Calculated properties

r²SCAN gives lanthanum lutetium oxide (Pmn21, orthorhombic) a harmonic mean of the directional hole effective masses of 3.435 m₀, a maximum zone-centre vibrational frequency of the computational cell of 598.0 cm-1 and an E_mix (ref. La2O3 and Lu2O3, both Pnma) of 65.10 meV atom⁻¹. HSE06 gives YCuIn5 (P4/mmm, tetragonal) a compression modulus of 60 GPa. G0W0+BSE gives RbAlTe2 (I4/mcm, tetragonal) (on the lattice of KAlTe2) a BSE refractive index at 589 nm of 2.591. optPBE-vdW gives HfZr2TiO8 (P-42m, tetragonal) (+1% biaxial strain in the (100) plane, other dimensions held) a theoretical lowest direct band-gap energy E_dir of 3.298 eV.